clean silicon (001) surface with a 2×1 reconstruction, reaction SiH2Cl2(g) → SiHCl2* + H* (dissociative adsorption; SiHCl2 goes to the Ge atom and H to the Si atom) at neighbouring atoms of two dimers in one row (bare Si and bare Ge), 2.36 nm² cell by r2SCAN+rVV10 (remark: not checked against measurements) → adsorption energy before reaction (negative if bound) -0.45 eV
wurtzite GaN with Be on 8.33% of the cation sites and Ti on 8.33% of the cation sites, stress-free, one quasi-random Ga40Be4Ti4N48 cell by DFT (PBEsol) (remark: the same calculation in r2SCAN+rVV10 missed its lab check) → electronic dielectric constant in the basal plane 6.15, ε<sub>zz</sub>^∞ (z ∥ c) 6.46
ferroelectric lithium metaniobate (R3c), As interstitial, with the pure elements as reservoirs by HSE06 hybrid DFT (remark: a lower state may be missing; an unsure finite-size correction; the guest may have taken a host atom's site; not checked against measurements) → energy of defect formation with the Fermi level at the gap centre -0.34 eV, most stable charge state with the Fermi level at midgap 5 e, E<sub>form</sub> at the VBM (q = +5) -13.42 eV
amorphous In-Ga oxide (In:Ga = 3:1), O atom (bonded to 3 In; 3.76 Å from the defect) at an O vacancy holding one H (charge +1; as H on metal; the missing O was bonded to 4 In; nearest metals In at 2.1 Å, In at 2.2 Å, In at 2.3 Å, In at 3.0 Å and Ga at 3.3 Å) by LAK on r2SCAN geometries (remark: such values missed their lab check; a learned potential made the glass) → oxygen-17 quadrupolar coupling C_Q 3.31 MHz
gas-phase ion-pair formation e⁻ + InMe3(NH3) → InMe3⁻ + NH3⁺ + e⁻ by r2SCAN-D4//ωB97X-D3(BJ) (remark: not checked against measurements) → thermodynamic threshold (T = 0 K) 10.24 eV
Zn-Si co-doped wurtzite AlN with 16.7% Zn and 16.7% Si on the cation sites, (0001) film at +3% biaxial strain, one quasi-random Al32Zn8Si8N48 cell by DFT-LDA (remark: not checked against measurements) → a 3.172 Å, cell parameter c 4.875 Å
interstitial fluorine in amorphous indium gallium zinc oxide (In:Ga:Zn = 3:2:1), charge -1, as a fluoride ion, with F bonded to In at 2.07 Å, Zn at 2.11 Å by r2SCAN meta-GGA (remark: a learned potential made the glass) → largest harmonic vibrational wavenumber with only the defect atoms free to move 426 1/cm, q<sub>Bader</sub> of that F -0.79 e
PF<sub>3</sub> neutral loss (Ru(PF<sub>3</sub>)<sub>4</sub>⁻ → Ru(PF<sub>3</sub>)<sub>3</sub>⁻, gas phase) by ωB97M-V//ωB97X-D3(BJ) (remark: not checked against measurements) → ΔE of dissociation at 0 K 2.16 eV
amorphous Al<sub>2</sub>O<sub>3</sub> film surface with an areal OH density of 7.2/nm², reaction OH* + EtSH → SEt* + H2O (EtSH = ethanethiol), 1.11 nm² cell by HSE06-D3(BJ)//r2SCAN+rVV10 (remark: not checked against measurements; one patch of a glass that a learned potential made; other bonds change too; the slab has a lower form) → reaction energy from the separated reactants to the adsorbed products -0.26 eV, reaction energy from the separated reactants to the separated products 0.77 eV, ΔE<sub>des</sub> (gaseous product) 1.02 eV
borophosphosilicate glass (BPSG) with 3 B and 2 P atoms per 14 Si atoms (Si<sub>28</sub>B<sub>6</sub>P<sub>4</sub>O<sub>75</sub> cell), reaction P-O + NH3 → P-NH2 + H-O of one molecule with one P-O bond, at one 1.56 Å bond picked as typical, with the attacked P bonded to 4 O, and the leaving O to 1 P and 1 Si at an angle of 151° to the bond by r2SCAN+rVV10 (remark: the glass is a bond-switching model) → zero-point vibrational energy correction for the pre-reactive complex with respect to the separated molecule and glass 0.05 eV, zero-point vibrational energy correction to the reaction energy (isolated molecule and bare glass as reactants) 0.10 eV
wurtzite gallium mononitride (P6<sub>3</sub>mc), Ge substitutional on N, charge +1, spin 1, about C3v symmetry, nucleus: Ga with 3 N at 1.90 to 1.92 Å and 1 Ge at 2.35 Å, 2.35 Å from the atom with the most spin, mean of 3 alike by DD-PBE0 on HSE06 geometries → ⁶⁹Ga quadrupole coupling constant 38.7 MHz, net unpaired spin inside the atomic Voronoi polyhedron 0.132 electrons
amorphous phase of In-Ga-Zn-O with 2:2:1 cation stoichiometry, O atom (bonded to 1 In, 1 Ga and 1 Zn; 3.05 Å from the defect) at interstitial H (charge +1; as a hydroxyl; nearest metals In at 2.6 Å, In at 2.8 Å, In at 2.9 Å, In at 3.0 Å and Ga at 3.1 Å) by HSE06 on r2SCAN geometries (remark: such values missed their lab check; a learned potential made the glass; the sign means little, as η is near 1) → oxygen-17 quadrupolar coupling C_Q -4.82 MHz
elemental rhodium (Rh) (Fm-3m), B step edge (close-packed, triangular microfacet) on the (111) face, unreconstructed, one layer high, from the vicinal (553) surface with terraces 10.0 Å wide by r2SCAN+rVV10 on rescaled PBEsol geometries (remark: this method missed its lab check; run without spin, though a magnetic state lies lower) → step formation energy E<sub>step</sub> per unit cell along the step 512 meV, formation energy per unit length of step edge 190.9 meV/Å
aqueous Si–O hydrolysis (cluster: Si(OSiH<sub>3</sub>)<sub>2</sub>(OH)-OSiH<sub>3</sub>, model for: SiO<sub>2</sub>, reagent: H2O, assisting species: H<sub>2</sub>SO<sub>4</sub>), 3 further explicit waters, etchant at 1 mol/L, its parts already together, associative path by ωB97M-V/C-PCM//B3LYP-D4 (remark: this method missed its lab check) → complexation free energy at 25 °C (reactant complex minus separated reactants) 33.4 kJ mol⁻¹, ΔG of TS1 for Si-O bond formation at 25 °C with respect to the separate reactants 71.9 kJ mol⁻¹, G(first intermediate, adduct) − G(separated reactants) at 25 °C 70.8 kJ mol⁻¹, ΔG of the second intermediate vs. separated reactants (adduct, 25 °C) 65.9 kJ mol⁻¹, free energy of the third transition state (Si-O bond breaking with hydrogen transfer) with respect to the isolated reactants at 25 °C 66.3 kJ mol⁻¹, G(product complex) − G(separated reactants) at 25 °C 46.3 kJ mol⁻¹
gas-phase dissociation InMe(AsH3)⁺ → InMe + AsH3⁺ by ωB97M-V//ωB97X-D3(BJ) (remark: not checked against measurements) → ΔE of dissociation at 0 K 2.89 eV
gas-phase dissociative electron attachment e⁻ + InMe(NH3) → InMe⁻ + NH3 by CCSD(T)//ωB97X-D3(BJ) (remark: not checked against measurements) → thermodynamic threshold (T = 0 K) 0.15 eV